Computed values

trigonal Ge6SiSn5 (space group P3m1, trigonal) was studied in GGA-PBEsol, where its enthalpy of formation equals 0.06 eV atom⁻¹.
Ir4PdPtNi2Si8 (space group Cm) was studied in SevenNet-l3i5 (machine-learned potential), where its enthalpy of formation equals -0.63 eV atom⁻¹.
cubic Ba3EuO4 (space group Pm-3m, cubic) was studied in MACE-MPA-0 (machine-learned potential), where its enthalpy of formation equals -2.61 eV atom⁻¹.
monoclinic HfPt2Se5Te (space group Cm, monoclinic) was studied in PET-OMat-S (machine-learned potential) (remark: doubtful: it relaxed to a cell whose proportions differ from the given one's by over 8%), where its enthalpy of formation equals -0.63 eV atom⁻¹.
Within optB88-vdW, tetragonal SbSn (space group I-4m2, tetragonal) is found to have an enthalpy of formation of 0.03 eV atom⁻¹.
SnSiO4 (space group C2221) was studied in r2SCAN+D3(BJ), where its enthalpy of formation equals -2.23 eV atom⁻¹.
cubic Bi4GdLa3Pt4 (space group P-43m, cubic) was studied in GGA-PBE, where its enthalpy of formation equals -1.03 eV atom⁻¹.
Within MACE-MPA-0 (machine-learned potential), Sc3InAl2N6 (space group Cm) is found to have an enthalpy of formation of -1.27 eV atom⁻¹.